{"compound": "hydroxylated monoclinic HfO2(-111), with 2.3 terminal OH and 2.3 bridging OH per nm²", "system": "band of the symmetric C-H stretch of CH3 bonded to Si (3 modes per cell) at the reacting site after the step O-H* + SiMe3(NMe2) → O-SiMe3* + HNMe2, 1.3 nm² cell", "method": "r2SCAN+rVV10", "remark": "not checked against measurements; the product may have lower forms", "infrared intensity (per cell, field normal to the surface) [km/mol]": 1.4}
{"compound": "α-cristobalite SiO2(101) slab bearing 4.9 single silanols (≡Si-OH) per square nanometer of surface", "system": "band of the bend of CH bonded to two C and Hf (the highest in wavenumber of 5 such; 2 modes per cell) at the reacting site after the step O-H* + Hf(MeCp)2Me(OMe) → O-Hf(MeCp)2(OMe)* + CH4, 1.6 nm² cell", "method": "rev-vdW-DF2", "remark": "not checked against measurements; the product may have lower forms", "infrared intensity (per cell, field normal to the surface) [km/mol]": 2.2}
{"compound": "otherwise H-covered Si(001)-2×1", "system": "band of the twist of SiH2 bonded to C and Ge (mixed with the rock of CH3 bonded to Si; one mode per cell) at the reacting site after the step SiH3CH3(g) → SiH2CH3* + H* (at the two atoms of one dimer (bare Ge and bare Ge)), 2.4 nm² cell", "method": "PBEsol", "remark": "not checked against measurements; the product may have lower forms; rough, from few k-points", "infrared intensity (per cell, summed over both in-plane directions) [km/mol]": 2.4}
{"compound": "β-Si3N4(0001) with 6.0 NH2/nm² and 6.0 NH/nm²", "system": "band of the antisymmetric Si-N stretch of N bonded to Hf and two Si (one mode per cell) at the reacting site after the step N-HfCl3* + NH3 → N-HfCl2(NH2)* + HCl (earlier: HfCl4 binds at N-H and loses Cl as HCl), 1.5 nm² cell", "method": "rev-vdW-DF2", "remark": "not checked against measurements; the product may have lower forms", "infrared intensity (per cell, field normal to the surface) [km/mol]": 43}
{"compound": "Ge(100)-(2×1) with 0.5 ML OH and 0.5 ML H (one of each on every dimer, OH all on one side of the row)", "system": "band of the twist of CH2 bonded to C and N (mixed with the rock of CH3 bonded to C; the lower in wavenumber of 2 such; 2 modes per cell) at the reacting site after the step O-H* + Hf(NEtMe)4 → O-Hf(NEtMe)3* + HNEtMe, 1.3 nm² cell", "method": "r2SCAN+rVV10", "remark": "not checked against measurements; this method's intensities are noisy on Si and Ge, and weak ones by twofold or more; the product may have lower forms", "infrared intensity (per cell, field normal to the surface) [km/mol]": 1.0}
{"compound": "clean Si0.5Ge0.5(001)-2×1", "system": "band of the Si-Si stretch of SiH bonded to two Cl and Si (mixed with the motion of the slab's own bonds; symmetric Si-Cl stretch of Cl bonded to Si; one mode per cell) at the reacting site after the step SiH2Cl2(g) → SiHCl2* + H* (at the two atoms of one dimer (bare Si and bare Si)), 2.5 nm² cell", "method": "PBEsol", "remark": "not checked against measurements; the product may have lower forms; rough, from few k-points", "infrared intensity (per cell, summed over both in-plane directions) [km/mol]": 4.5}